With DFT-PBE, we obtain for B19 MoIr (100) (13.4 Å film) an electronic DOS in a window of about ±0.2 eV centered on the Fermi energy of 0.787 states/eV per atom.
With DFT-PBEsol, we obtain for the (11-20) surface of SrCdZnAs2 in P3m1 (6.5 Å film) a nearest-neighbor distance averaged over all atoms of 2.626 Å, an extent of the slab's atomic coordinates along the surface normal of 4.793 Å and a smallest interatomic separation of 2.468 Å.